{"compound": "L11 NiCu", "space_group": "R-3m", "method": "r2SCAN meta-GGA", "density [g/cm³]": 9.33, "energy above competing phases [meV/atom]": 39, "cohesive energy [eV/atom]": 4.23, "states at Fermi level [per eV per atom]": 0.58}
{"compound": "Zn4RuZr", "space_group": "F-43m, No. 216", "method": "ab initio molecular dynamics (r2SCAN, at a learned potential's melting point)", "volume of the crystal at the calculated melting point, by ab initio dynamics [Å³ per atom]": 15.24}
{"compound": "SnTi4", "space_group": "P21/m, No. 11", "method": "r2SCAN meta-GGA", "formation energy [eV per atom]": -0.27}
{"compound": "Hf5Si3", "space_group": "P63/mcm", "method": "r2SCAN meta-GGA", "net magnetic moment [μB per atom]": 0.00}
{"compound": "CoFe3", "space_group": "P4/mmm, No. 123", "system": "(211) face", "method": "r2SCAN meta-GGA", "work function [eV]": 4.13}
{"compound": "Al2BeSiN4", "space_group": "I-42m, No. 121", "method": "r2SCAN meta-GGA", "bulk modulus [GPa]": 219}
{"compound": "PdNiSi2", "space_group": "Pmc21, No. 26", "method": "r2SCAN meta-GGA", "net magnetic moment [μB per atom]": 0.00}
{"compound": "V3MgO8", "space_group": "P1, No. 1", "method": "r2SCAN meta-GGA", "calculated band gap [eV]": 0.42}
{"compound": "ZrBi12O20 sillenite", "method": "r2SCAN meta-GGA", "net magnetic moment [μB per atom]": 0.00}
{"compound": "Ni2Y3Si2", "space_group": "Immm, No. 71", "method": "r2SCAN meta-GGA", "volume [Å³ per atom]": 20.1}
{"compound": "Y2AsS", "space_group": "R-3m, No. 166", "method": "r2SCAN meta-GGA", "density [g/cm³]": 5.16, "energy above competing phases [meV/atom]": 2, "states at Fermi level [per eV per atom]": 0.30}
{"compound": "GaV3O9", "space_group": "C2/c", "method": "r2SCAN meta-GGA", "net magnetic moment [μB per atom]": 0.00}
{"compound": "Ag4Mg9La11", "space_group": "Cmmm, No. 65", "method": "r2SCAN meta-GGA", "remark": "the magnetic order is undecided", "largest atomic moment [μB]": 0.06, "magnetisation [T]": 0.01, "size of the spin polarisation at Fermi level [%]": 0.00}
{"compound": "C7H2N2S2F3", "space_group": "P-1, No. 2", "system": "(011) face", "method": "r2SCAN+rVV10", "surface energy [J/m²]": 0.14}
{"compound": "rhombohedral SbI3", "method": "diffusion Monte Carlo on cohesion (with LDA's fixed nodes, against r2SCAN+rVV10)", "correction by diffusion Monte Carlo to the cohesive energy [eV per atom]": -0.20}
{"compound": "SnTi2CaO6", "space_group": "Pmc21, No. 26", "method": "r2SCAN meta-GGA", "volume [Å³ per atom]": 11.9}